tetragonal B1 Li1 Te2 (#122); r²SCAN+rVV10; lowest optical vibration at Γ: 63 cm⁻¹; highest vibration at Γ, with the longitudinal shift: 556 cm⁻¹
orthorhombic zinc dichloride (ZnCl₂) (#33); r²SCAN+rVV10; lowest optical vibration at Γ: 49 cm⁻¹; highest vibration at Γ, with the longitudinal shift: 329 cm⁻¹; mean frequency of the polar vibrations: 121 cm⁻¹
orthorhombic Ba5 Ga2 Se8 (#64); r²SCAN+rVV10; lowest optical vibration at Γ: 31 cm⁻¹; highest vibration at Γ, with the longitudinal shift: 297 cm⁻¹
monoclinic Al1 B1 Cs2 S4 (#5); r²SCAN+rVV10; lowest optical vibration at Γ: 36 cm⁻¹; highest vibration at Γ, with the longitudinal shift: 638 cm⁻¹
LiSbTe2 (R-3m); r²SCAN+rVV10; lowest optical vibration at Γ: 40 cm⁻¹; highest vibration at Γ, with the longitudinal shift: 270 cm⁻¹
monoclinic Br1 Cs2 I3 (#12); r²SCAN+rVV10; lowest optical vibration at Γ: 26 cm⁻¹; highest vibration at Γ, with the longitudinal shift: 168 cm⁻¹
CeNBr (P4/nmm); r²SCAN+rVV10; lowest optical vibration at Γ: 83 cm⁻¹; highest vibration at Γ, with the longitudinal shift: 601 cm⁻¹; least principal static permittivity: 9.41
monoclinic nitronium hexafluorobromate ((NO₂)BrF₆) (#12); r²SCAN+D4; lowest optical vibration at Γ: 44 cm⁻¹; highest vibration at Γ, with the longitudinal shift: 2449 cm⁻¹